DFT results

r2SCAN+U predicts that tetragonal Cu2SiO4 [P42/nnm] has a shear modulus of elasticity of 31 GPa and a tensile modulus of 85 GPa.